First-principles data

formula; symmetry; system; theory; remark; result
Sn4ZrS2Se8; P3m1; neutral vacancy on the tin sublattice (V_Sn) (site 3 of 4), 45-atom supercell; HISS; doubtful: the result may owe much to the strain of another method's geometry; calculated gap between filled and empty levels 0.040 eV
Ni2LaO4; C2/c; lanthanum-site strontium (Sr_La), site fraction 1/4; r²SCAN; -; calculated gap between filled and empty levels 0.151 eV
Ge11SiC4; Pm; carbon-site boron (B_C) (site 1 of 4), site fraction 1/8; optB86b-vdW; -; calculated gap between filled and empty levels 0.000 eV
AgCd2GaSe4; I-42m; Sb substituting for Se, 1 in 16; BEEF-vdW; doubtful: the moment doesn't fit the electron count, so bands are partly filled on this k-mesh; calculated gap between filled and empty levels 0.000 eV
3R-CuLaO2; -; copper-site niobium (Nb_Cu), site fraction 1/8; GGA-PBEsol; -; calculated gap between filled and empty levels 0.304 eV
ZnCu2GeTe4; I-42m; copper-site palladium (Pd_Cu), 12.5% Pd-doped; HSE; -; calculated gap between filled and empty levels 0.000 eV
VCaF5; C2/c; fluorine-site chlorine (Cl_F) (site 3 of 3), site fraction 1/20; r²SCAN; -; calculated gap between filled and empty levels 0.786 eV
TiS2; I41/amd; -; HSE; -; calculated gap between filled and empty levels 0.166 eV
SrCaZn2As3; P-1; -; rev-vdW-DF2; -; calculated gap between filled and empty levels 0.175 eV
LiNbO3-type TiMgO3; R3c; titanium-site tantalum (Ta_Ti), site fraction 1/8; DD-r²SCANH; -; "calculated gap between filled and empty levels 0.000 eV; net spin moment of the cell 1 μB; largest spin moment on one atom 0.245 μB"
NbTaP2; Pc; neutral niobium self-interstitial (Nb_i), 32-atom supercell; r²SCAN+rVV10; -; calculated gap between filled and empty levels 0.000 eV
C; P6/mmm; neutral interstitial hydrogen atom (H_i), 72-atom supercell; SCC-DFTB+LJ (tight binding); -; calculated gap between filled and empty levels 0.000 eV
CsKSb3; Fmmm; -; r²SCAN; -; calculated gap between filled and empty levels 0.145 eV
zinc-blende BN; -; boron-site nickel (Ni_B), site fraction 1/27; r²SCAN0; -; "calculated gap between filled and empty levels 3.512 eV; net spin moment of the cell 3 μB; largest spin moment on one atom 1.775 μB"
Bi2Sb2Se3Te3; C2/m; -; rVV10; -; calculated gap between filled and empty levels 0.037 eV
Sn4GeS4Se; Cm; neutral Sn vacancy (site 1 of 4), 30-atom cell; LDA; -; calculated gap between filled and empty levels 0.000 eV
FeLiO3; P1; neutral vacancy on the oxygen sublattice (V_O) (site 6 of 6), 30-atom supercell; HISS; not the ground state; "calculated gap between filled and empty levels 2.209 eV; net spin moment of the cell 18 μB; largest spin moment on one atom 3.265 μB"
Mo8Ga40Ge; R-3; -; r²SCAN; -; calculated gap between filled and empty levels 0.000 eV